First-principles data

When AlPt$_2$ (Pnma) is calculated with DFT (r2SCAN), the density of states within about 0.4 eV of the Fermi level is 0.346 states/eV per atom.

When RuTa$_{15}$ (Pm$\bar{3}$m) is calculated with DFT (r2SCAN), the lattice constant a is 6.567 Å.